Relaxed structures from a DFT study of the aqueous cleavage of the Si-O bond of Si(OSiH3)F2-OSiH3 (a cluster model of SiO2) by water (helped by H3PO4); 3 further explicit waters

They can include metastable forms and fragments. Learned potentials proposed many of the starting structures.

An intermediate (2 F, 17 H, 10 O, 1 P and 3 Si atoms, singlet), relaxed in B3LYP-D4 in a continuum of water:
33
pbc="F F F"
F -2.777 -2.264 -1.134
Si -1.344 -1.463 -0.991
F -0.927 -2.027 -2.535
O -0.022 -2.216 -0.316
Si 0.44 -3.092 1.003
O -1.896 -0.857 0.584
Si -3.38 -0.93 1.316
O 2.137 -0.557 -1.296
O -0.044 0.257 1.856
P 0.612 1.459 1.136
O -0.339 1.968 0.022
O 0.81 2.566 2.186
O 1.999 1.09 0.57
O 2.537 4.379 1.839
O -1.13 0.126 -1.497
O 0.758 0.534 -3.441
H -0.522 -2.939 2.119
H 0.522 -4.523 0.625
H 1.779 -2.614 1.418
H -3.747 -2.324 1.66
H -4.432 -0.341 0.451
H -3.266 -0.135 2.562
H 2.052 0.397 -0.237
H 1.511 -1.267 -1.045
H -0.842 -0.204 1.361
H 2.408 4.843 0.995
H 1.527 3.298 2.013
H 3.435 4.01 1.789
H 0.937 1.46 -3.671
H -0.606 0.234 -2.327
H -0.712 1.233 -0.621
H 1.749 -0.156 -2.111
H 0.774 0.053 -4.284

An intermediate (2 F, 17 H, 10 O, 1 P and 3 Si atoms, singlet), relaxed in B3LYP-D4 in a continuum of water:
33
pbc="F F F"
F 0.058 -2.54 0.081
Si -1.039 -1.496 -0.515
F -0.89 -2.141 -2.06
O -2.637 -1.853 -0.378
Si -3.839 -2.53 -1.288
O -1.2 -0.832 1.244
Si -2.64 -0.663 2.121
O 2.875 -0.703 -1.214
O 0.966 0.015 2.171
P 1.575 1.215 1.511
O 0.582 1.867 0.479
O 1.913 2.319 2.553
O 2.923 0.91 0.78
O 3.261 4.377 1.796
O -0.502 0.005 -0.957
O 1.075 0.208 -3.138
H -5.072 -2.47 -0.471
H -4.03 -1.767 -2.543
H -3.514 -3.941 -1.603
H -3.217 -1.987 2.419
H -3.585 0.196 1.383
H -2.212 0.001 3.373
H 2.88 0.261 -0.017
H 2.536 -1.57 -0.941
H -0.314 -0.49 1.675
H 2.923 4.733 0.958
H 2.454 3.123 2.229
H 4.188 4.149 1.613
H 0.931 -0.349 -3.919
H -0.055 0.065 -1.838
H 0.102 1.184 -0.098
H 2.264 -0.397 -1.924
H 1.24 1.101 -3.482
